Ag3CoSc4 [P4/mmm], uniaxially strained by +3.6% along [001] by r2SCAN → magnetization M 0.07 μB/atom
HfTe8VZr2 [P2/m] by rVV10 → volume 30.2 Å^3/atom
Ni9TiYZr [R3m], +1% biaxial strain parallel to (0001) by SevenNet-0 (machine-learned potential) → volume 13.5 Å^3/atom
Nb3TeBr7 [P3m1] by r²SCAN+D3(BJ) → hole effective mass (harmonic mean over directions) 3.745 m0
Hf5CrMn6 [Immm] by r2SCAN (remark: doubtful) → theoretical density 10.17 g/cm3, avg. NN distance rNN 2.665 Å, a-axis length 4.575 Å, length of lattice vector b 6.656 Å, c-axis length 13.66 Å, ⟨dNN⟩ (Hf site, 8-fold coordination) 2.885 Å
Cr2Li3MgPd18 [I4mm] by r2SCAN (remark: not the ground state) → formation energy -0.25 eV atom⁻¹
AsIn3Sb2 [P-3m1], ordered, space group P-3m1, 33% unlike pairs by MS-PBEl → DOS within ~0.4 eV of EF 0.525 states/eV per atom
VNi [R-3m] by MEAM (force field) → volume 12.6 Å^3/atom
BaGeIrO6 [P312] by optB88-vdW → magnetization M 0.16 μB/atom
CaLa2MnO6 [R-3] by WC → volume 12.8 Å^3/atom
alpha-cristobalite SiO2 [P41212] by r2SCAN → theoretical density 2.312 g/cm3, avg. NN distance rNN 1.612 Å, a-axis length 4.990 Å, c-axis length 6.932 Å, shortest Si–X distance (X any atom) 1.612 Å; vs observed: density = 2.26 g/cm³ (cristobalite, X-ray density, phase in fly ash sintered at 1200 C, X-ray diffraction), a = 4.972, c = 6.922 Å (α-cristobalite)
CdMgSe4Zn2 [I-4m2] by r2SCAN → theoretical density 5.929 g/cm3, avg. NN distance rNN 2.638 Å, a-axis length 5.490 Å, c-axis length 10.84 Å, ⟨dNN⟩ (Se site, 6-fold coordination) 2.735 Å
CdHgSeTe [Pmm2], +3% equibiaxial strain in (010), other strain components zero by PBEsol → calculated E_gap 0.00 eV
In4Al2Sb3As3 [P-4m2], on the lattice of In4Ga2Sb3As3 by HSE06 → calculated smallest direct gap 0.501 eV
Ge4Nb3TaY2 [C222] by r2SCAN → DOS within ~0.2 eV of EF 0.310 states/eV per atom
MgIr2O6 [Cmmm] by MACE-MPA-0 (machine-learned potential) → formation energy -1.31 eV atom⁻¹
AgCoS2 [P6_3/mmc] by HSE06 → calculated E_gap 1.25 eV
Bi2ScSe4 [R-3m] by LDA → volume 24.9 Å^3/atom
Cd2HgSe2Te [Cm] by r2SCAN → electron band mass 0.04 m0
HfNbS6Sn [P-31c] by rev-vdW-DF2 → calculated E_gap 0.00 eV
Hf3N7Nb4 [C2/m] by PBEsol+DMFT → largest long-lived d-shell local moment in the paramagnetic state 0.096 μB, instantaneous d-shell moment (maximum over sites) 1.584 μB, quasiparticle mass renormalisation 1.075
AlCoPtTi [F-43m] by BLYP → DOS within ~0.2 eV of EF 0.748 states/eV per atom, mean carrier speed at the Fermi energy 2.175 10⁵ m/s, spin polarization around the Fermi energy -10.29 %, largest on-site spin moment 1.326 μB
V2TaNbO8 [Pnc2], at 12 GPa by LDA → DOS within ~0.4 eV of EF 0.462 states/eV per atom, spin polarization around the Fermi energy 19.25 %, largest on-site spin moment 1.397 μB
Fe2Pd2Pt3 [C2/m] by HSE06 → volume 14.7 Å^3/atom